film of crystalline tungsten mononitride on a-HfSiO4 by DFT (r2SCAN) (remark: a learned potential made the glass; this method failed its lab check) => Φ_m,eff 4.609 eV
H-terminated diamond (110) contacted by Er3Si5 by r²SCAN with HSE06 band edges (remark: this method failed its lab check; 4f levels left out) => Φ_Bn 4.17 eV, Φ_Bp 1.13 eV
tungsten carbide (11-20)/silver(III) oxide (010) interface by r²SCAN+rVV10 => shortest interatomic distance across the interface 1.31 Å, interface dipole -1.30 eV
chromium aluminum carbide (0001)/hexagonal carbon (0001) interface by r²SCAN+rVV10 => work of interfacial separation 1.68 J/m2, shortest interatomic distance across the interface 2.18 Å, contact potential difference V_CPD 0.41 eV
H-terminated diamond (110) contacted by indium bismuthide by r²SCAN with HSE06 band edges (remark: this method failed its lab check) => Φ_Bn 4.89 eV, Φ_Bp 0.41 eV
lanthanum zirconate (110) on top of magnesium telluride (11-20) by r²SCAN+rVV10 with HSE06 band edges => valence band offset (La2Zr2O7 relative to MgTe) -1.86 eV, conduction band offset (La2Zr2O7 relative to MgTe) 0.58 eV
single-layer zirconium disulfide/tungsten (110) by r²SCAN+rVV10 (remark: the sheet didn't stay whole) => work of separation without relaxation 2.707 J/m2, interlayer spacing at the contact 1.999 Å, work function Φ of the contact 4.874 eV, vacuum-level shift ΔE_vac upon sheet adsorption 0.058 eV
pentaniobium trisilicide (101)/niobium pentoxide (100) interface by r²SCAN+rVV10 (remark: this method failed a lab check: work of separation) => work of interfacial separation 2.64 J/m2
film of crystalline IrTa on a-Al2O3, with 7 interfacial O atoms per nm² by DFT (r2SCAN) (remark: a learned potential made the glass; this method failed its lab check) => Φ_m,eff 5.027 eV
dimolybdenum nitride (001)/TmAu (111) interface by r²SCAN+rVV10 => work of interfacial separation 2.93 J/m2, shortest interatomic distance across the interface 2.27 Å, contact potential difference V_CPD 0.19 eV
single-layer tungsten diselenide channel with an a-Hf0.8Y0.2O1.16N0.5 dielectric by r²SCAN with hybrid band edges (remark: a learned potential made the glass; this method failed its lab check) => electron tunneling barrier 1.687 eV, hole tunneling barrier 0.821 eV
ZnS0.1875Te0.8125/MgS0.0625Se0.9375 grown on InP(001) by HSE06 with spin–orbit coupling => conduction band offset (MgS0.0625Se0.9375 relative to ZnS0.1875Te0.8125) -0.072 eV, valence band offset (ZnS0.1875Te0.8125 relative to MgS0.0625Se0.9375) 1.747 eV, calculated bandgap of ZnS0.1875Te0.8125 1.869 eV, calculated bandgap of MgS0.0625Se0.9375 3.544 eV
single-layer molybdenum disulfide channel with an a-La2Sr2O5 dielectric by DFT (r2SCAN) (remark: a learned potential made the glass; this method failed its lab check) => dielectric film density 4.973 g cm⁻³, relative permittivity of the insulating film at optical frequencies 3.597
thallium (0001) on tantalum nitride (11−20) (ε-TaN type) by r²SCAN+rVV10 => work of separation (WoS) 1.02 J/m2, work of adhesion (capped at twice the metal surface energy) 0.94 J/m2, Young–Dupré contact angle 0 °, metal–substrate distance 2.55 Å
amorphous Zr0.9Si0.1O1.71N0.19 on monolayer WS2 by DFT (r2SCAN) (remark: a learned potential made the glass; this method failed its lab check) => dielectric film density 4.886 g cm⁻³, relative permittivity of the insulating film at optical frequencies 4.441
magnesium fluoride (110) on top of strontium germanate (10-1) by r²SCAN+rVV10 with HSE06 band edges => valence band offset (MgF2 relative to SrGeO3) -2.65 eV, conduction band offset (MgF2 relative to SrGeO3) 1.71 eV
film of crystalline TiW on a-ZrO2 by DFT (r2SCAN) (remark: a learned potential made the glass) => workfunction of the detached gate metal 4.542 eV, ideal work of separation with unrelaxed surfaces 4.137 J/m2
ruthenium (0001) on hafnium oxide (101) (tetragonal zirconia type) by r²SCAN+rVV10 => metal–substrate distance 1.59 Å
copper tungsten sulfide/indium monoselenide bilayer by r²SCAN+rVV10 with HSE06 band edges (remark: this method failed a lab check: barrier for holes) => valence band offset (InSe relative to Cu2WS4) -0.124 eV
molybdenum (110) on fluorite-structured thorium dioxide (111) by r²SCAN+rVV10 => metal–substrate distance 1.71 Å
xenon difluoride (101)/indium fluoride (01-12) interface by r²SCAN+rVV10 => work of interfacial separation 0.47 J/m2, shortest interatomic distance across the interface 2.13 Å, interface dipole -0.51 eV
diplatinum silicide (100)/cubic germanium telluride (100) interface by r²SCAN+rVV10 (remark: this method failed a lab check: work of separation) => work of interfacial separation 1.42 J/m2
SiGe (100) contacted by gadolinium monosilicide by DFT (r2SCAN) => interfacial energy σ 0.69 J/m2
nickel(II) sulfide (11-20) deposited on zinc cyanamide (110) by r²SCAN+rVV10 with HSE06 band edges (remark: this method failed a lab check: a barrier's change between two metals on one substrate) => Φ_Bn 3.35 eV, Φ_Bp 1.57 eV
Ni2Si on Si(001), with segregated W by DFT (r2SCAN) => interfacial energy σ 1.28 J/m2
zinc germanium arsenide (100) on top of Si3Ge (110) [diamond structure (100)], coincidence cell 2 by r²SCAN+rVV10 with dielectric-dependent hybrid r²SCAN band edges (remark: not checked against measurements) => valence band offset (ZnGeAs2 relative to Si3Ge) 0.28 eV, conduction band offset (ZnGeAs2 relative to Si3Ge) 0.45 eV
Pnma BaCu2Se2(001) on Pnma YF3(010) by r²SCAN+rVV10 with HSE06 band edges => valence band offset (BaCu2Se2 relative to YF3) 6.98 eV, conduction band offset (BaCu2Se2 relative to YF3) -1.64 eV
silicon (100) contacted by Er3Si5 by r²SCAN with HSE06 band edges (remark: this method failed its lab check; 4f levels left out) => Φ_Bn 0.17 eV, Φ_Bp 0.95 eV
In0.4375Ga0.5625As0.0625P0.9375/Al0.875Ga0.125As grown on GaAs(001) by HSE06 with spin–orbit coupling => conduction band offset (Al0.875Ga0.125As relative to In0.4375Ga0.5625As0.0625P0.9375) 0.029 eV, valence band offset (In0.4375Ga0.5625As0.0625P0.9375 relative to Al0.875Ga0.125As) 0.055 eV, calculated bandgap of In0.4375Ga0.5625As0.0625P0.9375 1.881 eV, calculated bandgap of Al0.875Ga0.125As 1.965 eV
Ba2ZnBi2 (010)/rhombohedral gallium oxide (01-12) interface by r²SCAN+rVV10 => work of interfacial separation 1.20 J/m2, shortest interatomic distance across the interface 2.58 Å, interface dipole -1.40 eV
potassium niobate/KTa0.75Nb0.25O3 grown on K0.5Ag0.5NbO3(001) by a dielectric-dependent hybrid with spin–orbit coupling => valence band offset (KNbO3 relative to KTa0.75Nb0.25O3) 0.150 eV, calculated bandgap of KNbO3 2.931 eV, calculated bandgap of KTa0.75Nb0.25O3 3.488 eV
zirconium silicon selenide (001) deposited on lead metaantimonate (10-12) by r²SCAN+rVV10 with HSE06 band edges (remark: this method failed a lab check: a barrier's change between two metals on one substrate) => Φ_Bn 0.54 eV, Φ_Bp 2.67 eV